{"formula": "the transition state of the gas-phase abstraction Nb(N(CH3)2)5 + CH3 → Nb(CH3NCH2)(N(CH3)2)4 + CH4", "case": "doublet path", "xc": "ωB97X-D3(BJ)", "unsigned imaginary frequency ν_i [cm⁻¹]": 1378, "q_Hirshfeld (first reactant fragment) [e]": 0.06, "summed atomic spin populations Σρ_spin of the reactant 1 fragment": 0.43}
{"formula": "reaction Ru(cod)(CO)3* → Ru(cod)(CO)2* + CO* on Ru(0001) precovered with 7.5 NH per nm²", "case": "1.59 nm² cell, cod: 1,5-cyclooctadiene", "xc": "r²SCAN+rVV10//rev-vdW-DF2", "remark": "the same calculation in rev-vdW-DF2 missed its lab check on clean surfaces' barriers; the layer has a lower arrangement that the search missed; the clean surface's value is doubtful", "change in apparent activation energy relative to the clean surface, both measured from the gas phase [eV]": 0.94}
{"formula": "gaseous Fe(OAc)3", "case": "name: tris(acetato)iron", "xc": "G0W0@ωB97X-D3(BJ)//ωB97X-D3(BJ)", "remark": "not checked against measurements", "negative of the energy of occupied level 7 relative to vacuum, counted from the highest, degenerate levels grouped [eV]": 12.9, "negative of the energy of occupied level 8 relative to vacuum, counted from the highest, degenerate levels grouped [eV]": 13.3, "negative of the energy of occupied level 9 relative to vacuum, counted from the highest, degenerate levels grouped [eV]": 13.9, "negative of the energy of occupied level 10 relative to vacuum, counted from the highest, degenerate levels grouped [eV]": 14.0, "negative of the energy of occupied level 11 relative to vacuum, counted from the highest, degenerate levels grouped [eV]": 14.2, "negative of the energy of occupied level 12 relative to vacuum, counted from the highest, degenerate levels grouped [eV]": 14.5}
{"formula": "F adsorbed on clean Si(100)-p(2×2) with tilted dimers, 13.5 atoms/nm²", "case": "removal of one surface atom as SiF4(g), 1.18 nm² slab cell", "xc": "r²SCAN+rVV10", "remark": "not checked against measurements; a rebuilt layer, which a real surface needn't reach; an upper bound", "ΔE_removal at the most favorable site found, with any ligands drawn from the surface [eV]": 1.51}